First-principles data

We ran DFT-LDA on InPbSb (indium lead antimonide) (P6_3mc) (+3% equibiaxial strain in (0001)) (remark: doubtful) and found that its density of states within about 0.2 eV of the Fermi energy is 0.452 states/eV per atom.

When NbCrN (P4/nmm) (-0.8% biaxial strain in the (100) plane) is calculated with DFT (PBEsol), the density of states within about 0.2 eV of the Fermi energy is 0.382 states/eV per atom, the E_strain is 2.493 meV per atom and the mean in-plane normal stress in the tension-positive convention is -4.479 GPa.

When TaPtS2Se2 (P2/m) (at 2 GPa) is calculated with r2SCAN+D3(BJ), the density of states within about 0.2 eV of the Fermi energy is 0.524 states/eV per atom.

When CaPdNiGa2 intermetallic (I-4m2) (P = 2.5 GPa) is calculated with BLYP, the density of states within about 0.2 eV of the Fermi energy is 0.543 states/eV per atom.

We ran r2SCAN meta-GGA on Au2In3Sn2 intermetallic (I4mm) and found that its density of states within about 0.2 eV of the Fermi energy is 0.413 states/eV per atom.

We ran mTASK on MgPd4Ag4 (I4/mmm) (+1.5% biaxial strain in the (110) plane) and found that its density of states within about 0.2 eV of the Fermi energy is 0.283 states/eV per atom.

We ran r2SCAN meta-GGA on Hf3Al intermetallic (Pm-3n) (at the lattice parameters of Nb3Al) and found that its density of states within about 0.2 eV of the Fermi energy is 0.926 states/eV per atom, its GH is 80.71 GPa, its E_Hill is 212.2 GPa, its C11 is 337.8 GPa, its C12 is 117.4 GPa and its C44 is 65.40 GPa.

When Mn3CoNi4 intermetallic (P4/mmm) (+1.5% equibiaxial strain in (001)) is calculated with r2SCAN meta-GGA, the density of states within about 0.2 eV of the Fermi energy is 0.495 states/eV per atom, the spin polarization around the Fermi energy is -45.06 % and the highest spin moment of any atom is 3.591 Bohr magnetons.

We ran DFT (PBEsol) on TaGe (tantalum germanide) (F-43m) and found that its density of states within about 0.2 eV of the Fermi energy is 0.812 states/eV per atom and its mean Fermi velocity ⟨vF⟩ is 3.891 10⁵ m/s.

When SrPt2AlGe (strontium platinum aluminum germanide) (P4/nmm) is calculated with r2SCAN meta-GGA, the density of states within about 0.2 eV of the Fermi energy is 0.562 states/eV per atom.

When Al3O (P6322) is calculated with SCAN, the density of states within about 0.2 eV of the Fermi energy is 0.279 states/eV per atom.

We ran SG4 on Pt5Sn2 intermetallic (P4/mmm) (-1% axial strain in the [110] direction) and found that its density of states within about 0.2 eV of the Fermi energy is 0.198 states/eV per atom, its E_strain is 1.273 meV per atom and its uniaxial stress (tension positive) is -2.299 GPa.

When NiAs-type NbS is calculated with r2SCAN meta-GGA, the density of states within about 0.2 eV of the Fermi energy is 0.658 states/eV per atom and the mean Fermi velocity ⟨vF⟩ is 5.353 10⁵ m/s.

We ran DFT (PBEsol) on CoAu5In2Bi2 intermetallic (P3m1) (P = 0.5 GPa) (remark: doubtful) and found that its density of states within about 0.2 eV of the Fermi energy is 0.477 states/eV per atom.

We ran WC on Ca3Ag2Ga intermetallic (P4/mmm) and found that its density of states within about 0.2 eV of the Fermi energy is 0.617 states/eV per atom.

When Mn5Fe intermetallic (Cm) is calculated with r2SCAN meta-GGA, the density of states within about 0.2 eV of the Fermi energy is 1.167 states/eV per atom.

We ran HSE06 hybrid DFT on Co4Pd3Ni3 intermetallic (P3m1) and found that its density of states within about 0.2 eV of the Fermi energy is 0.406 states/eV per atom, its spin polarization around the Fermi energy is -39.67 % and its highest spin moment of any atom is 2.305 Bohr magnetons.

We ran AM05 on Ni2Cu3 intermetallic (Immm) (-1% equibiaxial strain in (100)) and found that its density of states within about 0.2 eV of the Fermi energy is 1.005 states/eV per atom and its highest spin moment of any atom is 0.045 Bohr magnetons.

When AuGeSb (F-43m) (uniaxially strained by +3% along [110], zero transverse strain) is calculated with DFT (PBEsol), the density of states within about 0.2 eV of the Fermi energy is 0.285 states/eV per atom, the mean Fermi velocity ⟨vF⟩ is 7.608 10⁵ m/s, the E_strain is 6.210 meV per atom and the uniaxial stress (tension positive) is 2.992 GPa.

We ran HSE06 hybrid DFT on IrNi3SiGe (P-6m2) and found that its density of states within about 0.2 eV of the Fermi energy is 0.365 states/eV per atom.

We ran TM on TaCuGa2 (P4/mmm) and found that its density of states within about 0.2 eV of the Fermi energy is 0.220 states/eV per atom and its mean Fermi velocity ⟨vF⟩ is 7.575 10⁵ m/s.

We ran DFT (PBEsol) on ordered InAs0.2Sb0.8 (R-3m) (P = 4 GPa) and found that its density of states within about 0.2 eV of the Fermi energy is 0.579 states/eV per atom.

We ran LAK on TiMoN (I41md) (-1% uniaxial strain along [110]) and found that its density of states within about 0.2 eV of the Fermi energy is 0.682 states/eV per atom.

When La4Ir3Ge (lanthanum iridium germanide) (Pmm2) is calculated with r2SCAN meta-GGA, the density of states within about 0.2 eV of the Fermi energy is 0.556 states/eV per atom.

We ran DFT (PBEsol) on VFe2Pd6 intermetallic (Fmmm) (-2% axial strain in the [001] direction) (remark: doubtful) and found that its density of states within about 0.2 eV of the Fermi energy is 0.788 states/eV per atom, its spin polarization around the Fermi energy is -45.67 %, its highest spin moment of any atom is 2.875 Bohr magnetons, its E_strain is 2.311 meV per atom and its uniaxial stress (tension positive) is -2.643 GPa.

We ran TM on BaNbB4 (barium niobium boride) (P6/mmm) and found that its density of states within about 0.2 eV of the Fermi energy is 0.308 states/eV per atom.

We ran DFT (PBEsol) on V3Rh3Co2 intermetallic (Immm) (P = 8 GPa) and found that its density of states within about 0.2 eV of the Fermi energy is 1.108 states/eV per atom, its spin polarization around the Fermi energy is 0.75 % and its highest spin moment of any atom is 0.329 Bohr magnetons.

When Cd3In2Al intermetallic (Cmmm) (-3.6% equibiaxial strain in (001)) is calculated with HSE06 hybrid DFT, the density of states within about 0.2 eV of the Fermi energy is 0.296 states/eV per atom.

When MgHf4N5 (Immm) is calculated with HISS, the density of states within about 0.2 eV of the Fermi energy is 0.168 states/eV per atom.

We ran DFT (PBEsol) on HfRuGa2 intermetallic (Cmcm) (at the lattice parameters of HfCoGa2) and found that its density of states within about 0.2 eV of the Fermi energy is 0.737 states/eV per atom.

When Cs2AgPbBr5Cl (I4mm) is calculated with LAK, the density of states within about 0.2 eV of the Fermi energy is 0.145 states/eV per atom.

When YRh2P2 (P4/nmm) is calculated with r2SCAN meta-GGA, the density of states within about 0.2 eV of the Fermi energy is 0.472 states/eV per atom.